We ran r2SCAN+rVV10 on C12H10Br2Te (I4_1, no. 80) and found that its energy above hull is 165 meV/atom, its cohesive energy is 4.86 eV/atom, its density is 2.41 g/cm³ and its formation energy with spin-orbit coupling is -0.003 eV/atom.